O adsorbed on monolayer Pd on Ru(0001) after exposure to 100 L of O2 at 300 K
functional: kinetic Monte Carlo on r²SCAN (our DFT code)
O coverage: 0.00 ML

O/Co(0001) system after a total O2 exposure of 3 L at T = 350 K
functional: kinetic Monte Carlo on r²SCAN (VASP)
O coverage: 0.09 ML